Computed values

TPSS run on potassium platinum iodide (K2PtI4) (P4/mmm, No. 123) finished: harmonic mean of the directional hole effective masses = 2.056 m0